Calculated properties

formula  symmetry  case  theory  remark  result
Nb2Si  I4/mcm, no. 140  -  r²SCAN+SOC  -  formation energy -0.6 eV per atom
BaSrPt2O6  Amm2, no. 38  constrained to the BaCaPt2O6 lattice  r2SCAN meta-GGA  doubtful  mean electronic relative permittivity 7.080; long-wavelength refractive index (mean over directions) 2.661
Ta6MoW3  Amm2, no. 38  -  SG4  -  formation energy -0.1 eV per atom
Zr2Nb2CN  P2/m, no. 10  -  HSE06 hybrid DFT  -  calculated band gap 0.0 eV
LiRhF4  Cmmm, no. 65  -  PBEsol+DMFT  -  largest lasting moment of a d shell in the paramagnet 0.039 μB; largest instantaneous moment of a d shell 0.787 μB
cristobalite-type BPO4  I-4  at 12 GPa  PET-OMAD-S (machine-learned potential)  -  shear modulus (Hill average) 69.22 GPa; Young's modulus (Hill average) 169.1 GPa; elastic constant C11 185.8 GPa; elastic constant C12 0.02 GPa; elastic constant C13 100.7 GPa; elastic constant C33 218.3 GPa
Na3SbS4  P-43m  -  HSE06 hybrid DFT  -  lowest optical phonon at the zone centre (negative if imaginary) 64.56 cm⁻¹
SnSiGe2  Pm, no. 6  -  r²SCAN+rVV10  doubtful: it includes the strain energy of another functional's geometry  formation energy 0.1 eV per atom
V2Ru3Zn  P4/mmm, no. 123  -  HSE06 hybrid DFT  -  shear modulus (Hill average) 129.5 GPa; Young's modulus (Hill average) 329.9 GPa; elastic constant C11 435.9 GPa; elastic constant C12 176.1 GPa; elastic constant C13 153.6 GPa; elastic constant C33 362.1 GPa
PdCuGa2  P4/mmm, no. 123  -  r2SCAN meta-GGA  -  lowest optical phonon at the zone centre (negative if imaginary) 77.22 cm⁻¹
Be4SO3  Amm2, no. 38  +2% equibiaxial strain in (001)  SevenNet-0 (machine-learned potential)  -  energy relative to the unstrained cell 7.417 meV/atom; mean in-plane stress, positive in tension 6.479 GPa
TiSe  P63/mmc, no. 194  -  PBEsol+DMFT  -  largest lasting moment of a d shell in the paramagnet 0.183 μB; largest instantaneous moment of a d shell 1.651 μB; mass enhancement of the quasiparticles 1.284
LaCo5Al2  I4/mmm, no. 139  -  DFT (PBEsol)  -  bulk modulus 145 GPa
HfPt2O6  P-31m, no. 162  -  DFT (PBEsol)  -  bulk modulus 228 GPa
GaBP2  P-4m2, no. 115  +1% strain along the [001] axis, no transverse cell relaxation  optPBE-vdW  -  calculated smallest direct gap 0.952 eV
Ti6MoWGe4  C2/m  -  HSE12s  -  volume 15 Å³ per atom